{"formula": "BaHfSiCl", "sg": "R3m", "xc": "PBEsol", "density of states within about 0.2 eV of the Fermi energy [states/eV per atom]": 0.500, "average band velocity magnitude at EF [10⁵ m/s]": 4.461}
{"formula": "MoOs2Al", "sg": "Fm-3m", "xc": "PBE", "density of states within about 0.2 eV of the Fermi energy [states/eV per atom]": 0.579, "average band velocity magnitude at EF [10⁵ m/s]": 3.692}
{"formula": "Ag5NiSn2", "sg": "Pmm2", "case": "+2.4% strain applied along the [001] axis", "xc": "WC", "density of states within about 0.2 eV of the Fermi energy [states/eV per atom]": 0.329}
{"formula": "NiTi2", "sg": "Fm-3m", "xc": "vdW-DF-C09", "density of states within about 0.2 eV of the Fermi energy [states/eV per atom]": 1.730}
{"formula": "Pd3Ni3GeSi2", "sg": "P-6", "case": "(0001) in-plane biaxial strain of -3%", "xc": "WC", "density of states within about 0.2 eV of the Fermi energy [states/eV per atom]": 0.280, "average in-plane stress (tensile positive) [GPa]": -5.961}
{"formula": "Ga4SeTe5", "sg": "R-3m", "case": "in the Sb4SeTe5 lattice", "xc": "rev-vdW-DF2", "density of states within about 0.2 eV of the Fermi energy [states/eV per atom]": 0.585}
{"formula": "BiRuFe2O6", "sg": "R3", "xc": "PBEsol", "density of states within about 0.2 eV of the Fermi energy [states/eV per atom]": 0.513, "electron spin polarization in an energy window around EF [%]": -88.09, "largest atomic spin magnetic moment [μB]": 3.643}
{"formula": "anti-rutile Ti2N", "case": "(001) in-plane biaxial strain of -1.6%", "xc": "LDA", "density of states within about 0.2 eV of the Fermi energy [states/eV per atom]": 0.481, "strain-induced change in total energy [meV atom⁻¹]": 9.977, "average in-plane stress (tensile positive) [GPa]": -8.409}
{"formula": "PbWS2Se2", "sg": "P2/m", "xc": "LDA (VWN)", "remark": "doubtful", "density of states within about 0.2 eV of the Fermi energy [states/eV per atom]": 0.336}
{"formula": "MoSb", "sg": "P-6m2", "xc": "PW91", "density of states within about 0.2 eV of the Fermi energy [states/eV per atom]": 0.471, "average band velocity magnitude at EF [10⁵ m/s]": 5.341}
{"formula": "NbWSSe3", "sg": "P3m1", "case": "-1% biaxial strain in the (0001) plane", "xc": "GFN1-xTB (tight binding)", "density of states within about 0.2 eV of the Fermi energy [states/eV per atom]": 0.798, "strain-induced change in total energy [meV atom⁻¹]": 1.802, "average in-plane stress (tensile positive) [GPa]": -1.448}
{"formula": "TaAl", "sg": "P4/mmm", "xc": "PBEsol", "density of states within about 0.2 eV of the Fermi energy [states/eV per atom]": 0.371, "average band velocity magnitude at EF [10⁵ m/s]": 5.682, "elastic stiffness coefficient c11 [GPa]": 364.8, "elastic stiffness coefficient c12 [GPa]": 37.43, "elastic stiffness coefficient c13 [GPa]": 116.4, "elastic stiffness coefficient c33 [GPa]": 234.9}
{"formula": "ScP", "sg": "P63/mmc", "xc": "PBEsol", "density of states within about 0.2 eV of the Fermi energy [states/eV per atom]": 0.154}
{"formula": "CuO", "sg": "P42/mnm", "xc": "r2SCAN", "density of states within about 0.2 eV of the Fermi energy [states/eV per atom]": 0.989}
{"formula": "TiSnS4", "sg": "P2/m", "case": "in the ZrSnS4 lattice", "xc": "PBE+D3(BJ)", "density of states within about 0.2 eV of the Fermi energy [states/eV per atom]": 0.179}
{"formula": "Fe3MnB2", "sg": "Fmm2", "xc": "PBEsol", "density of states within about 0.2 eV of the Fermi energy [states/eV per atom]": 0.977, "electron spin polarization in an energy window around EF [%]": 6.45, "largest atomic spin magnetic moment [μB]": 1.633}